DFT results

When Ba4PtSeBr2 (P2/m) is calculated with r2SCAN+rVV10, the average Bader volume of Ba is 29.9 Å^3, the average Bader volume of Pt is 44.8 Å^3, the average Bader volume of Se is 42.2 Å^3 and the average Bader volume of Br is 42.6 Å^3.
We ran r2SCAN+rVV10 on InNaTe (Cmcm) and found that its modulus of the indium nuclear quadrupole coupling e²Qq/h is 363 MHz, its highest pure quadrupole resonance frequency of indium is 57.9 MHz, its electric field gradient V_zz at Te is -23.1 ×10²¹ V/m² and its η_Q(Te) is 0.07.
When GaGe3Ni4Sr2 (P-4m2) is calculated with r²SCAN, the average Bader charge of Sr is 1.36 e, the average Bader charge of Ni is -0.41 e, the average Bader charge of Ga is 0.06 e and the average Bader charge of Ge is -0.38 e.
We ran r²SCAN on AlIn2Y3 (P4/mmm) and found that its formation energy per atom is -0.54 eV per atom.
When MoNb2Ti6 (P-3m1) is calculated with r²SCAN, the total magnetic moment per atom is 0.54 μB/atom.
When MgS3Sc2 (P-3m1) is calculated with r²SCAN, the spectral width of the hyperbolic regime is 0.96 eV and the average interband contribution to Im(ε) in the 800–2500 nm range is 7.5.
We ran r²SCAN on Y5Sn3S (P63/mcm) and found that its formation energy per atom is -1.27 eV per atom.
We ran r²SCAN on CaIrZn3 (Cmcm) and found that its atomic volume is 18.0 A^3/atom.
When Mg2InGa9 (P4/mmm) is calculated with r²SCAN, the ω_p is 8.65 eV, the rms band velocity at the Fermi level is 12.3 ×10⁵ m/s, the interconnect figure of merit ρλ is 8.58 ×10⁻¹⁶ Ω m², the minimum unscreened plasma frequency is 7.99 eV, the highest plasma frequency ω_p in any direction is 8.97 eV and the figure of merit ρλ along the optimal transport axis is 7.97 ×10⁻¹⁶ Ω m².
When HoHg3 (P63/mmc) is calculated with r²SCAN, the average Bader charge of Ho is 1.65 e and the average Bader charge of Hg is -0.55 e.
We ran r²SCAN on RhSi3V12 (Pmmm) and found that its ω_p is 2.33 eV, its rms band velocity at the Fermi level is 1.74 ×10⁵ m/s, its interconnect figure of merit ρλ is 17.4 ×10⁻¹⁶ Ω m², its minimum unscreened plasma frequency is 2.28 eV, its highest plasma frequency ω_p in any direction is 2.41 eV and its figure of merit ρλ along the optimal transport axis is 15.1 ×10⁻¹⁶ Ω m².
We ran r2SCAN+rVV10 on C8H16Cl2N2OPtS (P-1) and found that its per-atom electron population of the occupied N(2p) states is 3.5, its band center ε_2p − E_VBM of occupied N states is -5.19 eV, its per-atom electron population of the occupied H(1s) states is 0.7, its band center ε_1s − E_VBM of occupied H states is -5.46 eV, its per-atom electron population of the occupied Pt(5d) states is 8.5 and its band center ε_5d − E_VBM of occupied Pt states is -2.38 eV.
We ran r2SCAN+rVV10 on I6In2NaRb (R3) and found that its modulus of the sodium nuclear quadrupole coupling e²Qq/h is 0.365 MHz and its highest pure quadrupole resonance frequency of sodium is 0.183 MHz.
We ran r2SCAN+rVV10 on CrIrTe4 (C2/m) and found that its single-crystal elastic constant C44 is 9.5 GPa, its single-crystal elastic constant C55 is 14.1 GPa, its single-crystal elastic constant C66 is 25.2 GPa, its single-crystal elastic constant C15 is -3.0 GPa, its single-crystal elastic constant C25 is -5.5 GPa and its single-crystal elastic constant C35 is -9.1 GPa.
We ran r²SCAN on Cu2P4Zr9 (P4/mbm) and found that its absorptive part of the interband relative permittivity at 3 eV is 13 and its absorptive part of the interband relative permittivity at 5 eV is 9.8.
When Ag2CdS3SeSn (Cm) is calculated with GW (G₀W₀@r2SCAN), the quasiparticle weight at the valence band maximum is 0.74 and the quasiparticle weight at the conduction band minimum is 0.78.
When Rb2IClF6 (P1) is calculated with r²SCAN, the computed SOC-corrected minimum direct gap is 3.54 eV.
When BaAl5 (P6/mmm) is calculated with r²SCAN, the atomic volume is 21.8 A^3/atom.
We ran r²SCAN on antiperovskite CCo3Mg and found that its bulk elastic modulus is 183 GPa.
When Ca3La2Pd4 (P21/c) is calculated with r²SCAN, the Ca 3d partial density of states at the Fermi level per eV per Ca atom is 0.26, the La 5d partial density of states at the Fermi level per eV per La atom is 0.79, the La 4f partial density of states at the Fermi level per eV per La atom is 0.065 and the Pd 4d partial density of states at the Fermi level per eV per Pd atom is 0.079.
We ran r²SCAN on Al4U (Imma) and found that its single-crystal elastic constant C44 is 53.9 GPa, its single-crystal elastic constant C55 is 69.6 GPa and its single-crystal elastic constant C66 is 74.0 GPa.
We ran r²SCAN on AgCLa2Ni (P4/mmm) and found that its R at λ = 450 nm is 45 %, its R at λ = 550 nm is 56 %, its R at λ = 633 nm is 49 % and its R at λ = 650 nm is 49 %.
When Sc3AgAu (Cmcm) is calculated with r²SCAN, the bulk resistivity times mean free path along the axis where the product is largest is 53.6 ×10⁻¹⁶ Ω m².
We ran r²SCAN on AmH9Re (P63/mmc) and found that its formation energy per atom is -0.25 eV per atom.
We ran r²SCAN on CoIn4PdSr2 (Amm2) and found that its computed band-gap energy is 0.00 eV.
We ran r²SCAN on Ca2Ga8Y (Immm) and found that its σ_abs/V for a small spherical nanoparticle in water at λ = 400–700 nm is 13 μm²/μm³ and its σ_abs/V for a small spherical nanoparticle in water at λ = 700–1350 nm is 5.7 μm²/μm³.
We ran r²SCAN on GeMn4Se8 (F-43m) and found that its occupied Se 4p band center relative to the Fermi level is -3.38 eV.
We ran r²SCAN on NiPd2Pt6 (C2/m) and found that its formation energy per atom is -0.06 eV per atom.
We ran r2SCAN+rVV10 on C24H40O6 (P-1) and found that its conduction-band effective mass is 6.60 m_0.
We ran r²SCAN on Pt2RhV (Amm2) and found that its computed band gap with SOC is 0.00 eV.
We ran r2SCAN+rVV10 on CsPaOBr4 (C2/m) and found that its electric field gradient V_zz at O is 1.22 ×10²¹ V/m², its η_Q(O) is 0.23, its modulus of the oxygen nuclear quadrupole coupling e²Qq/h is 0.757 MHz and its highest pure quadrupole resonance frequency of oxygen is 0.225 MHz.
When CoPd2 (I4/mmm) is calculated with r²SCAN, the Co–Pd nearest-neighbor distance is 2.62 angstrom.